First-principles data

GGA-PBEsol gives the HfCo2B2 (1 0 0) surface (space group I4/mmm) (6.8 Å thick) an E_surf of 3.6 J/m^2. GGA-PBEsol predicts that the neutral argon interstitial (Ar_{i}) in TlBC4N4 (space group C2/c) (40-atom supercell) has a calculated largest energy gap near the Fermi level of 4.692 eV and a calculated electronic gap between occupied and empty levels of 4.692 eV. r²SCAN gives the γ-CuI (1 1 0) surface (space group F-43m) (6.3 Å thick) a calculated bandgap of 1.2 eV. Experiment gives bulk CuI (F-43m) a band gap of 2.95 eV (298 K). r²SCAN gives Al3InAsSb3 (space group Cm) a calculated bandgap of 1.2 eV. GGA-PBEsol predicts that a manganese-on-palladium substitution (MnPd) (site 1 of 2) in TiAl3-type TaPd3 (1 of 27 replaced) has an electronic density of states near the Fermi level (within about 0.4 eV) of 0.422 states/eV per atom, a spin polarisation in the vicinity of the Fermi level of -8.40 %, a M_tot per cell of 3.401 μB and a largest on-site spin moment of 3.067 μB. r²SCAN predicts that the Sr2Ca6Ir (1 1 1) surface (space group Fm-3m) (13.0 Å thick) has an average nearest-neighbour interatomic distance of 3.032 Å, a vertical distance between the film's topmost and bottommost nuclei of 9.832 Å and a shortest interatomic distance of 2.730 Å. r²SCAN gives a neutral missing magnesium atom (VMg) in MgCd2SSe2 (space group Immm) (30-atom cell, μi = μi(pure element)) an energy of formation of 4.4 eV. vdW-DF2 predicts that the (001) surface of NiV2S4 (space group C2/m) (5.2 Å film) has an electron work function of 5.6 eV. PET-OMat-S (machine-learned potential) gives the (100) surface of Y4AsTe3 (space group I4/mmm) (6.0 Å film) an E_surf of 0.3 J/m^2. GGA-PBEsol gives Ge8S3SeTe4 (space group Cm) a calculated largest energy gap near the Fermi level of 0.357 eV and a calculated electronic gap between occupied and empty levels of 0.357 eV. PBEsol+D3(BJ) predicts that the (10-10) surface of Bi (space group P63/mmc) (9.3 Å film) (remark: doubtful: it includes the strain energy of another functional's geometry) has an E_surf of 0.5 J/m^2. Experimentally, Bi (phase not stated) has a mean surface energy of 0.501 J/m² (509 to 518 K). PBEsol+DMFT predicts that CrGeO4 (space group I41md) has a largest long-lived d-shell local moment in the paramagnetic state of 1.996 μB and a maximum instantaneous local moment of a d shell of 2.359 μB. r²SCAN predicts that Ba2HgO3 (space group C2/c) has a formation energy from the elements of -2.0 eV/atom. SevenNet-l3i5 (machine-learned potential) gives HgSn3SbP (space group P21/m) a wavenumber of the lowest-lying optical phonon at the Brillouin zone centre (negative if imaginary) of 13.19 1/cm. HSE predicts that SrTeF6 (space group C2/m) has a formation energy from the elements of -2.8 eV/atom. r²SCAN predicts that the IrPt2 (10-10) surface (space group P-3m1) (21.5 Å thick) has an electronic density of states near the Fermi level (within about 0.2 eV) of 1.390 states/eV per atom.